DFT results

Formula	Symmetry	Theory	Remark	Heat of formation [eV per atom]
Ni$_2$ScGe$_2$	I4/mmm	MACE-MPA-0 (machine-learned potential)	-	-0.59
ordered Hf$_{0.5}$Zr$_{0.5}$TiSi	Cm	r2SCAN	-	-0.73
FrLaS$_2$	P6$_3$/mmc	SCAN+rVV10	-	-2.19
TiTaNb$_2$N$_4$	P4mm	r2SCAN	-	-1.31
Ni4GeSi	P4/mmm	HSE06	-	-0.27
ordered In$_{0.4}$Ga$_{0.6}$P$_{0.2}$As$_{0.8}$	R3m	r2SCAN	-	-0.41
Sc2ZnGeO6	R-3	r2SCAN	-	-2.70
BaScPd2Ga2	P-3m1	HSE06	-	-0.86
AgCuIn$_2$Te$_4$	I$\bar{4}$2m	r2SCAN+D3(BJ)-ATM	-	-0.34
Sn$_3$Si$_6$C	Imm2	PET-OMat-S (machine-learned potential)	-	0.35
Cu6In2N	Fm-3m	r2SCAN	-	0.20
Zr$_2$HfN	Immm	LAK	doubtful: it includes the strain energy of another functional's geometry	-0.97
KBaSb	F$\bar{4}$3m	r2SCAN+D4	-	-0.96
ZrTaB$_4$	Immm	PBEsol	-	-0.91
Cd3Hg3Se2TeS3	Cm	r2SCAN	-	-0.47
Zr3Ir2AgAl3	P-62m	TM	-	-0.66